## bare W(110) slab, Cl atom (bonded to Si; one of 2 alike) of intact adsorbed Si2Cl6, coverage 0.88 per nm²
r2SCAN on r2SCAN+rVV10 geometries results
remark: at best metastable, as a reacted form is lower; a charge-transfer final state, so the main line may lie higher
atoms-in-molecules (AIM) charge on Cl with the core vacancy present and its charge counted: -0.09 e
adsorbate Bader electron gain in the core-hole state (overstates charge transfer): 0.87